DFT results

tetragonal STO, Al_Ti defect, charge +1, spin 1, about C1 symmetry, nucleus: Sr with 12 O at 2.66 to 2.86 Å, 2.84 Å from the atom with the most spin; PBEsol on HSE06 geometries (remark: some of the distortion may be the host's own; the isotropic part lacks core polarization); isotropic HFC of ⁸⁷Sr 2.03 MHz; axial part (A∥ − A_iso)/2 of the ⁸⁷Sr hyperfine interaction -0.08 MHz